{"compound": "Pt3Ir2Al", "space_group": "Cmmm", "method": "DFT-LDA", "N(E) within ~0.4 eV of EF [states/eV per atom]": 1.020}
{"compound": "D019 MoIr3", "system": "platinum substitutional on iridium, 1 out of 18", "method": "DFT-LDA", "N(E) within ~0.4 eV of EF [states/eV per atom]": 0.678}
{"compound": "HfTaSi2C4", "space_group": "P3m1", "system": "nitrogen substitutional on carbon (next to 3 Hf and 1 Ta), doped with 6.25% nitrogen", "method": "HSE06 hybrid DFT", "N(E) within ~0.4 eV of EF [states/eV per atom]": 0.187}
{"compound": "Ta2Fe3Ni", "space_group": "R-3m", "system": "molybdenum substitutional on tantalum, 1 out of 8", "method": "DFT (PBEsol)", "N(E) within ~0.4 eV of EF [states/eV per atom]": 1.092, "spin polarisation in the vicinity of the Fermi level [%]": 9.16, "total magnetic moment per cell [μ_B]": 12, "largest on-site spin moment [μ_B]": 1.262}
{"compound": "FeCo2Ga4", "space_group": "I4/mmm", "method": "BEEF-vdW", "N(E) within ~0.4 eV of EF [states/eV per atom]": 0.591, "largest on-site spin moment [μ_B]": 0.010}
{"compound": "hcp Al", "space_group": "P63/mmc", "method": "r2SCAN meta-GGA", "N(E) within ~0.4 eV of EF [states/eV per atom]": 0.376}
{"compound": "PuOsB4", "space_group": "Cmmm", "method": "HSE12s", "remark": "not the ground state", "N(E) within ~0.4 eV of EF [states/eV per atom]": 0.100, "spin polarisation in the vicinity of the Fermi level [%]": 6.02, "largest on-site spin moment [μ_B]": 4.471}
{"compound": "Co3NiSi2", "space_group": "Pmn21", "system": "Ir substituting for Co (site 2 of 3), 1 in 12", "method": "HSE06 hybrid DFT", "N(E) within ~0.4 eV of EF [states/eV per atom]": 0.225, "spin polarisation in the vicinity of the Fermi level [%]": -0.97, "total magnetic moment per cell [μ_B]": 14.05, "largest on-site spin moment [μ_B]": 1.667}
{"compound": "Zr4V2C3N3", "space_group": "P3m1", "system": "cobalt substitutional on vanadium (next to 6 N), 1 out of 6", "method": "r2SCAN+rVV10", "N(E) within ~0.4 eV of EF [states/eV per atom]": 0.300, "spin polarisation in the vicinity of the Fermi level [%]": 12.25, "largest on-site spin moment [μ_B]": 2.019}
{"compound": "YScIr6B", "space_group": "F-43m", "method": "optB88-vdW", "N(E) within ~0.4 eV of EF [states/eV per atom]": 0.498}
{"compound": "TiTaSi", "space_group": "P31m", "system": "antimony substitutional on silicon (6-fold site), 1 out of 9", "method": "optB86b-vdW", "remark": "doubtful: the average over energy may be far from the value at the Fermi level itself, and can even change the other way", "N(E) within ~0.4 eV of EF [states/eV per atom]": 0.798}
{"compound": "Zr3TaWC5", "space_group": "R3m", "system": "vanadium substitutional on zirconium (site 3 of 3), 1 out of 12", "method": "DFT (PBEsol)", "N(E) within ~0.4 eV of EF [states/eV per atom]": 0.254}
{"compound": "Hf2Ti3Rh", "space_group": "R-3m", "system": "cobalt substitutional on rhodium, 1 out of 4", "method": "vdW-DF2", "N(E) within ~0.4 eV of EF [states/eV per atom]": 1.341}
{"compound": "Co3Ni3Si4", "space_group": "Pmm2", "system": "Pd substituting for Ni (next to 2 Co, 3 Ni and 6 Si), 1 in 12", "method": "HSE06 hybrid DFT", "N(E) within ~0.4 eV of EF [states/eV per atom]": 0.235, "spin polarisation in the vicinity of the Fermi level [%]": -1.45, "total magnetic moment per cell [μ_B]": 17.58, "largest on-site spin moment [μ_B]": 1.896}
{"compound": "CuAgIn2Sn2Se8", "space_group": "Imm2", "method": "DFT (PBEsol)", "N(E) within ~0.4 eV of EF [states/eV per atom]": 0.300, "mixing energy relative to CuInSnSe4 and AgInSnSe4 in the Imma structure [meV/atom]": 5.717}
{"compound": "UOTe", "space_group": "P4/nmm", "system": "neutral uranium vacancy, simulation box of 24 atoms", "method": "r2SCAN meta-GGA", "remark": "doubtful: the cells may be in different spin or electronic states, so their differences needn't come from the stated change", "N(E) within ~0.4 eV of EF [states/eV per atom]": 0.738}
{"compound": "Ag4Cu5", "space_group": "Cm", "method": "r2SCAN+rVV10", "N(E) within ~0.4 eV of EF [states/eV per atom]": 0.283}
{"compound": "WO2", "space_group": "Pbcn", "method": "SCAN", "N(E) within ~0.4 eV of EF [states/eV per atom]": 0.246}
{"compound": "ordered LaAl0.25Ga0.75", "space_group": "C2/m", "method": "r2SCAN meta-GGA", "N(E) within ~0.4 eV of EF [states/eV per atom]": 0.557, "polycrystalline shear modulus in the Voigt-Reuss-Hill approximation [GPa]": 35.62, "aggregate Young's modulus Y (VRH) [GPa]": 88.84, "mixing energy relative to LaAl and LaGa in the Cmcm structure [meV/atom]": -17.20, "ν (Hill average)": 0.247, "polycrystalline longitudinal sound velocity [km/s]": 4.060}
{"compound": "cubic inverse perovskite Ba3SnN", "system": "neutral nitrogen vacancy, simulation box of 40 atoms", "method": "r2SCAN meta-GGA", "remark": "doubtful", "N(E) within ~0.4 eV of EF [states/eV per atom]": 0.970}
{"compound": "Pd6Au5In", "space_group": "Immm", "system": "neutral palladium vacancy (next to 6 Au, 2 In and 4 Pd), simulation box of 36 atoms", "method": "r2SCAN meta-GGA", "N(E) within ~0.4 eV of EF [states/eV per atom]": 0.418}
{"compound": "Zr2NiAl8", "space_group": "P4/mmm", "system": "neutral antisite aluminum on the zirconium sublattice, simulation box of 33 atoms", "method": "DFT-LDA", "N(E) within ~0.4 eV of EF [states/eV per atom]": 0.363}
{"compound": "Hf2WSi2", "space_group": "P4/mbm", "method": "DFT-LDA", "N(E) within ~0.4 eV of EF [states/eV per atom]": 0.347}
{"compound": "Ba2GeBi5", "space_group": "I4mm", "system": "neutral germanium vacancy, simulation box of 32 atoms", "method": "r2SCAN meta-GGA", "remark": "doubtful: the cells may differ in a second way, such as a distortion that only some of them made, so their differences needn't come from the stated change", "N(E) within ~0.4 eV of EF [states/eV per atom]": 0.471}
{"compound": "Zr2NbMoS8", "space_group": "Imm2", "system": "neutral sulfur vacancy (site 1 of 4), simulation box of 24 atoms", "method": "HSE06 hybrid DFT", "N(E) within ~0.4 eV of EF [states/eV per atom]": 0.312}
{"compound": "Sc2Pt3CuSi4", "space_group": "P-4m2", "system": "neutral Si interstitial, 40-atom cell", "method": "rev-vdW-DF2", "N(E) within ~0.4 eV of EF [states/eV per atom]": 0.366}
{"compound": "Y2Ir3PdGa4", "space_group": "P-4m2", "system": "neutral gallium vacancy (site 1 of 3), simulation box of 30 atoms", "method": "DFT (PBEsol)", "N(E) within ~0.4 eV of EF [states/eV per atom]": 0.509}
{"compound": "HfPt9Sn2", "space_group": "P4/mmm", "system": "copper substitutional on platinum (site 3 of 4), 1 out of 36", "method": "DFT (PBEsol)", "N(E) within ~0.4 eV of EF [states/eV per atom]": 0.280}
{"compound": "Ta3VB4", "space_group": "Cm", "method": "r2SCAN meta-GGA", "N(E) within ~0.4 eV of EF [states/eV per atom]": 0.247, "mixing energy relative to TaB and VB in the Cmcm structure [meV/atom]": 34.61}
{"compound": "PtPd3Cu3", "space_group": "R-3", "method": "MS0", "N(E) within ~0.4 eV of EF [states/eV per atom]": 0.895}
{"compound": "Ba2IrAl", "space_group": "R3m", "method": "HSE12s", "N(E) within ~0.4 eV of EF [states/eV per atom]": 0.817}
{"compound": "YbBi2O4I", "space_group": "P4/mmm", "system": "neutral oxygen vacancy, simulation box of 32 atoms", "method": "HSE06 hybrid DFT", "N(E) within ~0.4 eV of EF [states/eV per atom]": 0.325}